DFT results

## KMgRbSnTe₄ (I222)
SevenNet-l3i5 (machine-learned potential) results
formation energy: -0.77 eV/atom

## Cd2Hg4S3Se3 (Cm)
optPBE-vdW results
formation energy: -0.30 eV/atom

## Hf₃S₈Zr (R3̄m), isolated sheet, 1L
r2SCAN+D3(BJ) results
formation energy: -1.81 eV/atom

## La6IrSn2 (P-62m)
vdW-DF-cx results
remark: doubtful: it includes the strain energy of another functional's geometry
formation energy: -0.58 eV/atom

## Co₈Ge₄LiZn₃ (I4/mmm)
DFT (PBEsol) results
formation energy: -0.16 eV/atom

## Ag₂SSe₂Sn (Cmc2₁)
HSE06 hybrid DFT results
formation energy: -0.32 eV/atom

## L12 Rh₃V
PET-MAD-S 1.6 (machine-learned potential) results
formation energy: -0.42 eV/atom

## Ti2Cr (I4/mmm)
DFT-LDA results
remark: doubtful: it includes the strain energy of another functional's geometry
formation energy: 0.06 eV/atom

## TaPt4Zn3 (P4/mmm)
r2SCAN+SOC results
formation energy: -0.62 eV/atom

## GeSe₃Sn (P2₁/c), isolated sheet, 1L
PET-OMAD-S (machine-learned potential) results
remark: doubtful: it includes the strain energy of another functional's geometry
formation energy: -0.28 eV/atom

## SnSiGe2 (Imm2)
r2SCAN+rVV10 results
remark: doubtful: it includes the strain energy of another functional's geometry
formation energy: 0.08 eV/atom

## C₂CsPtRb (P3m1)
MS2 results
remark: doubtful: it includes the strain energy of another functional's geometry
formation energy: 0.01 eV/atom